Q: What does MN12-L give for WAl2 (space group Cmcm)?
A: The calculated band gap is 0.00 eV.

Task: estimate the GGA-PBEsol result for BaAgSb (space group I4$_{1}$md, #109) (remark: doubtful: the gap is so narrow that the bands may be crossed or inverted).
Answer: calculated band gap 0.09 eV